Simulation summary

Task: estimate the PW6B95-D3(BJ)//ωB97X-D3(BJ) result for the protolytic elimination of HF from NbF$_2$I$_3$ + HI to form NbFI$_4$ in the gas phase (remark: the same calculation in ωB97M-V missed its lab check on transition metals' reaction enthalpies).
Answer: enthalpy of reaction at 298 K 33.1 kJ mol⁻¹

Q: What does r²SCAN give for Mo substituting for Ni at the Σ9 (221)[1-10] symmetric tilt grain boundary in CsCl-type NiAl (4.06 solute atoms per nm²) (remark: a lower structure may exist)?
A: The smallest distance between an molybdenum atom and any nickel atom is 2.55 Å, the smallest distance between an molybdenum atom and any aluminum atom is 2.59 Å, the Bader-analysis charge state of the molybdenum solute (negative = electrons gained) is -1.65 e and the dilation normal to the GB plane relative to the clean GB is 0.20 Å.

Task: estimate the r2SCAN on r2SCAN+rVV10 geometries result for a C atom (bonded to O and 2 C, and to O of the surface) of intact adsorbed hexafluoroacetylacetone (enol) on bare, unpassivated (101) surface of the anatase polymorph of TiO$_2$ (surface coverage 0.86 nm⁻²) (remark: at best metastable, as a reacted form is lower).
Answer: ground-state Bader charge of C 1.14 e, net Bader charge of the core-ionized carbon atom, core-hole charge included -0.01 e and Bader electron gain ΔN of the adsorbate in response to core ionization (overestimates the transferred charge) 0.62

Task: estimate the LAK on r2SCAN geometries result for an In atom (neighbours O at 2.03, 2.03 and 2.10 Å; H at 1.73 Å; nearest metal Zn at 3.25 Å; 1.73 Å from the defect) at an O vacancy holding one H (charge +1; as H on metal; the missing O was bonded to 2 In and 2 Zn; nearest metals Zn at 2.0 Å, In at 2.1 Å, In at 2.1 Å, Ga at 3.7 Å and Ga at 3.7 Å) in amorphous In-Ga-Zn-O (In:Ga:Zn = 5:1:6) (remark: such values missed their lab check, which had only other elements; a learned potential made the glass; includes a lasting rearrangement of the glass).
Answer: indium-115 quadrupolar coupling C_Q -266 MHz and η$_Q$ 0.80

Q: What does HISS give for H interstitial (H_i) near the interface, o-HfO$_2$(100) on a-SiO$_2$ (1.0 Å into the amorphous SiO2 from interface 2, bonded to 1 O at charge +1, bonded to 1 Hf + 1 Si at charge -1, Fermi level at the VBM of orthorhombic HfO2, against H2 molecules) (remark: one site in one model; the H stays a proton, with its electrons on the stack's own atoms; not checked against measurements)?
A: The formation energy, charge state 0 is 1.08 eV.

Task: estimate the ωB97X-D3(BJ) result for the protolytic elimination of CH$_4$ from In(CH$_3$)$_3$ + CH$_3$SH to form In(CH$_3$S)(CH$_3$)$_2$ in the gas phase.
Answer: ΔS‡ (298 K, 1 bar, singlet path, vs. separated reactants) -170.6 J/(mol K) and ZPE contribution to ΔH‡ relative to the separated reactants on the singlet surface -0.4 kJ mol⁻¹

Q: What does r2SCAN+rVV10 give for the 8-formula-unit BaTiO$_3$ perovskite supercell with 1 Ce substituted for Ti (fully relaxed, space group R3m) (remark: not checked against measurements)?
A: The CN_eff(Ti) is 4.6, the largest titanium shift from the ideal position is 0.25 Å, the ⟨Ce–X⟩ bond length is 2.193 Å, the minimum Ce bond distance d$_{min}$ is 2.183 Å, the CN_eff(Ce) is 6 and the largest cerium shift from the ideal position is 0.06 Å.

Task: estimate the rev-vdW-DF2 result for the reaction Ir(CH2CHCH2)(CO)3(g) + HCHO(g) → Ir(s) + CH2CCH2(g) + 4 CO(g) + 3/2 H2(g) (remark: this method missed its lab check, putting depositions too far uphill).
Answer: reaction energy without zero-point or thermal corrections 3.67 eV, thermodynamic driving force as ΔG of reaction at 200 °C, each gas at 1 bar 0.21 eV, thermodynamic driving force as ΔG of reaction at 300 °C, each gas at 1 bar -0.41 eV and thermodynamic driving force as ΔG of reaction at 400 °C, each gas at 1 bar -1.02 eV

Q: What does r2SCAN+rVV10 give for ZrO$_2$:Mg,Mo (6.25 and 6.25 cat%, respectively) in the monoclinic P21/c phase (stress-free, Zr$_{28}$Mg$_2$Mo$_2$O$_{64}$ SQS supercell, one configuration)?
A: The CN_eff(O) is 3.3 and the mean interatomic distance from O to its bonded neighbors is 2.119 Å.

Q: What does RPBE//r2SCAN+rVV10 give for the etch step Cl2(g) → Cl (on a further Ge) + Cl (on the site's neighbour Ge), with the surface's Ge-Ge and Ge-Ge parted, and Ge-H formed (the first reaction of Cl2 near the Ge-Ge back bond of (*Ge)3GeH) on (111) surface of germanium with every outermost atom terminated by a single hydrogen atom (1.25 nm² supercell) (remark: not checked against measurements)?
A: The pre-reaction adsorption energy (negative = favorable) is 0.13 eV and the reaction energy from separated reactants to product is -0.59 eV.

Q: What does harmonic transition-state theory on rev-vdW-DF2 give for decomposition of adsorbed SiClN(CH$_3$)$_2$ to adsorbed N(CH$_3$)$_2$ and adsorbed SiCl on Si/Ti-terminated Ti$_5$Si$_3$(0001) (remark: this method missed its lab check on barriers; the program warned about an electronic state)?
A: The decadic logarithm of the forward rate coefficient in s⁻¹ at 200 °C is 1.1, the decadic logarithm of the forward rate coefficient in s⁻¹ at 300 °C is 3.4, the decadic logarithm of the forward rate coefficient in s⁻¹ at 400 °C is 5.0 and the log10 of the backward rate constant in site⁻¹ s⁻¹ at 300 °C and unit coverages is 4.3.

Q: What does r2SCAN-D4/SMD//B3LYP-D4 give for the wet-etch step in which aqueous OH⁻ breaks the Zn-Se bond of the ZnSe cluster model Zn(OH)(H$_2$O)$_2$-SeH (hydrolysis reaction, 3 additional explicit waters, etchant concentration 1 mol/L) (remark: this method missed its lab check; includes the metal's uptake of water; the metal may hold too few waters)?
A: The relative Gibbs energy of the pre-reactive complex (25 °C, separated reactants as zero) is -39.6 kJ mol⁻¹, the free-energy barrier from the separated reactants for Zn–O bond formation and Zn–Se bond cleavage at 25 °C is 5.1 kJ mol⁻¹ and the G(product complex) − G(separated reactants) at 25 °C is -3.4 kJ mol⁻¹.

Q: What does PBEsol at r2SCAN's lattice give for the Zn$_{Ga}$–Si$_{In}$ center in CuAu-type In$_{0.5}$Ga$_{0.5}$As (ordered alloy with In and Ga on alternating (001) layers, whereas the actual alloy is largely random, charge 0, local symmetry C1)?
A: The Si–As separation averaged over 4 neighbours of the defect's silicon atom (64-site supercell, single-k-point sampling) is 2.424 Å.

Task: estimate the r2SCAN+rVV10 result for the band of the rock of CH3 bonded to three Ru (the lower in wavenumber of 2 such; one mode per cell) at the reacting site after the step InMe3 → InMe2* + Me* on clean Ru(0001) (1.0 nm² supercell) (remark: not checked against measurements; the product may have lower forms).
Answer: I$_{IR}$ per cell (E ⊥ surface) 0.0 km/mol

Q: What does PBEsol give for the band of the Mo-O stretch of O bonded to two Al and Mo (mixed with the Al-O stretch of OH bonded to two Al; Al-O stretch of O bonded to two Al and Mo; one mode per cell) at the reacting site after the step O-H* + MoOCl4 → O-MoOCl3* + HCl on hydroxylated α-Al$_2$O$_3$(0001) (15.3 bridging OH/nm²) (1.4 nm² supercell) (remark: the product may have lower forms)?
A: The mean bond distance of the stretching bonds is 1.879 Å.

Q: What does r²SCAN give for an O atom (bonded to 2 Ga and 1 Zn; 3.60 Å from the defect) at an O vacancy holding two H (charge 0; as two H on metals; the missing O was bonded to 3 Ga; nearest metals Ga at 1.7 Å, Ga at 1.9 Å, Ga at 2.1 Å, Zn at 2.9 Å and Ga at 3.0 Å) in non-crystalline Ga-Zn oxide of metal composition Ga:Zn = 5:1 (remark: not checked against measurements; a learned potential made the glass; with the core hole its sign may differ)?
A: The O 1s XPS binding energy shift (initial-state approximation) referenced to the mean of all O sites in the defect-free film is -0.37 eV and the O 1s binding energy shift in the initial-state approximation, relative to the same atom without the defect is -0.34 eV.

Q: What does transition-state theory on HSE06-D3(BJ)//r2SCAN+rVV10 give for the reaction Si2H6(g) → SiH3* + SiH3* (dissociative adsorption) at two atoms of one trimer (bare As and bare As) on clean GaAs(111)B(2×2) slab (surface cell area 1.66 nm²) (remark: r2SCAN+rVV10 missed its lab check on barriers)?
A: The log₁₀ of the rate of crossing the barrier from the gas, per free site, in s⁻¹, at p = 1 Torr and T = 400 °C is -8.3, the log₁₀ of the rate of crossing the barrier from the gas, per free site, in s⁻¹, at p = 1 Torr and T = 550 °C is -6.3, the log₁₀ of the rate of crossing the barrier from the gas, per free site, in s⁻¹, at p = 1 Torr and T = 700 °C is -4.9, the common logarithm of the rate constant in s⁻¹ for the adsorbed reactant to cross the barrier at 400 °C is -2.2, the common logarithm of the rate constant in s⁻¹ for the adsorbed reactant to cross the barrier at 550 °C is 0.5 and the common logarithm of the rate constant in s⁻¹ for the adsorbed reactant to cross the barrier at 700 °C is 2.4.

Task: estimate the HSE06 result for Ta$_{Si}$ in 4H-silicon carbide in P6$_3$mc, No. 186 (4H polytype, charge -1, spin 1, on the quasi-cubic site of Si, about C3v symmetry, nucleus: Ta with 5 C at 2.07 to 2.77 Å, part of the defect and with the most spin) (remark: transition-metal guests' couplings missed their lab check; much of the isotropic part may be the PAW potential's error; the PAW potential made test molecules' isotropic parts too large; the orbital term is left out, and may be large; the isotropic part lacks core polarization; in a test radical the isotropic part was over 25% off the all-electron value).
Answer: isotropic hyperfine coupling constant of ¹⁸¹Ta -196 MHz

Task: estimate the RPBE result for nickel diffusion along the Σ11 (113)[1$\bar{1}$0] symmetric tilt grain boundary in face-centered cubic rhodium (remark: the same calculation in r2SCAN missed its lab check).
Answer: E$_{segr}$ vs the solute in its ground-state site in bulk Rh (<0 = bound) -0.08 eV

Task: estimate the RPBE on r2SCAN geometries result for Nb$_{Al}$ in hexagonal titanium aluminum carbide (Ti$_2$AlC) in P6$_3$/mmc, No. 194 (remark: not checked against measurements).
Answer: heat of solution of niobium (references: bulk Nb and bulk Al) 1.74 eV

Task: estimate the HSE06 on r2SCAN geometries result for an O atom (bonded to 3 In; 3.16 Å from the defect) at an O vacancy (charge 0; the missing O was bonded to 3 In; nearest metals In at 1.6 Å, In at 1.7 Å, In at 2.0 Å and In at 3.8 Å) in non-crystalline In-Zn oxide of metal composition In:Zn = 5:1 (remark: such values missed their lab check; a learned potential made the glass).
Answer: ¹⁷O quadrupole coupling constant (C_Q) 6.19 MHz

Q: What does r²SCAN give for an O atom (bonded to 2 In and 1 Ga; 2.93 Å from the defect) at interstitial H (charge +1; as a hydroxyl; nearest metals In at 2.6 Å, In at 2.7 Å, In at 2.7 Å, In at 3.0 Å and In at 3.1 Å) in amorphous In-Ga-Zn-O (In:Ga:Zn = 4:1:1) (remark: such values missed their lab check; a learned potential made the glass)?
A: The ¹⁷O quadrupole coupling constant (C_Q) is 5.61 MHz and the η$_Q$ is 0.21.

Q: What does r²SCAN give for a Ga atom (with a share of the trapped electrons; neighbours O at 1.86, 1.86 and 1.97 Å; nearest metal Ga at 2.57 Å; 1.44 Å from the defect) at an O vacancy (charge 0; the missing O was bonded to 2 Ga and 1 Zn; nearest metals Ga at 1.4 Å, Zn at 1.7 Å, Ga at 1.8 Å, Zn at 3.3 Å and Ga at 3.5 Å) in amorphous Ga-Zn oxide (Ga:Zn = 2:1) (remark: such values missed their lab check; a learned potential made the glass; the sign means little, as η is near 1)?
A: The ⁷¹Ga quadrupolar coupling constant C_Q is 20.1 MHz and the η$_Q$ is 0.97.

Q: What does optB88-vdW//rev-vdW-DF2 give for the reaction AlH3(N(CH3)3)* → AlH3* + N(CH3)3* on Al/Ir-terminated IrAl(110) precovered with 9.8 F per nm² (1.02 nm² surface supercell) (remark: the same calculation in rev-vdW-DF2 missed its lab check on clean surfaces' barriers; the layer has a lower arrangement that the search missed; the surface itself rearranges; counts from the reactant's rearranged layer; the search may have missed a lower arrangement of the layer; may include a further rebuilding of the surface; no saddle was found on the path; the clean surface's value is doubtful)?
A: The peak energy shift ΔE$_{peak}$ vs. the clean surface (proposed path, gas-referenced energies) is -1.32 eV.

Task: estimate the DD-PBE0 on HSE06 geometries result for Sn on P's site in zinc-blende GaP in F-43m (charge 0, spin 1/2, about C1 symmetry, nucleus: P with 4 Ga at 2.35 to 2.37 Å, 3.84 Å from the atom with the most spin).
Answer: site spin magnetisation (Voronoi-cell integration) 0.042 electrons

Q: What does HSE06 give for N on O's site with added H near the interface of amorphous SiO2 on amorphous InGaZnO4 (6.5 Å into the amorphous InGaZnO4 from interface 1) (remark: one site in one model; not checked against measurements)?
A: The H binding energy relative to interstitial H 6.0 Å into a-InGaZnO$_4$, positive if bound, E$_F$ at the CBM of a-InGaZnO$_4$ is 0.68 eV.

Q: What does PBEsol with a finer k-mesh on r2SCAN+rVV10 geometries give for a shorted capacitor of tetragonal (P4mm) PbTiO3 (001) between Ni-ended NiAl(001) electrodes (16 cation planes thick, ending in TiO2 below and PbO above, CsCl-type NiAl strained to fit the film, abrupt single-domain model) (remark: not checked against measurements)?
A: The excess energy of the P↑ state over the P↓ state is -0.54 J m-2.

Task: estimate the r²SCAN result for an O atom (bonded to 4 In; 2.94 Å from the defect) at an O vacancy holding one H (charge +1; as H on metal; the missing O was bonded to 4 In; nearest metals In at 1.9 Å, In at 2.2 Å, In at 2.2 Å, In at 2.7 Å and In at 3.4 Å) in In$_2$O$_3$ in the amorphous state (remark: not checked against measurements; a learned potential made the glass; without the cell's charged background, about 0.2 eV higher per unit of positive charge; with the core hole its sign may differ).
Answer: O 1s XPS binding energy shift (initial-state approximation) referenced to the mean of all O sites in the defect-free film 0.17 eV and O 1s binding energy shift in the initial-state approximation, relative to the same atom without the defect 0.02 eV

Q: What does RPBE on rescaled r2SCAN geometries give for P$_{i}$ in cubic trinickel aluminide in Pm$\bar{3}$m, No. 221 (P_P2 = 1 bar, solid solution only, compounds not considered) (remark: not checked against measurements; run without spin, though r2SCAN would give the crystal moments; beyond the dilute limit, so only a formal value)?
A: The log₁₀ solubility of P (P/host atomic ratio) at 100 °C is -0.6.

Q: What does r2SCAN with half a core hole give for an O atom (neighbours Zn at 1.93 Å (which has 4 O), Zn at 1.97 Å (4 O), Zn at 1.98 Å (4 O), Zn at 2.04 Å (4 O)) in amorphous In-Zn oxide (In:Zn = 1:5) (defect-free, quenched sample 3, 1 eV broadening, energy scale calibrated to ZnO's measured peak) (remark: not checked against measurements; a learned potential made the glass)?
A: The peak photoabsorption cross section in the single-peaked O K-edge spectrum is 1.15 Mb.

Q: What does HSE06-D3(BJ)//r2SCAN+rVV10 give for the reaction Al* + 3 F* + 2 PMe3(g) → Al vacancy + AlF3(PMe3)2(g) at a top Al atom (originally bonded to 6 F) on alpha-AlF$_3$ (01$\bar{1}$2), 6-fold coordinated site (surface unit cell of 1.92 nm²) (remark: not checked against measurements)?
A: The overall ΔE per removed atom is 3.00 eV.

Q: What does transition-state theory on rev-vdW-DF2 with r2SCAN+rVV10's prefactor give for a lone Mo adatom on biaxially stretched single-layer WSe$_2$ (1.5% tensile strain) (remark: the same calculation in r2SCAN+rVV10 missed its lab check on barriers; a closer site of lower spin may have been missed)?
A: The hopping rate per path in the easiest direction at 25 °C is 1.1e+10 s⁻¹ and the hopping rate per path in the easiest direction at 100 °C is 2.9e+10 s⁻¹.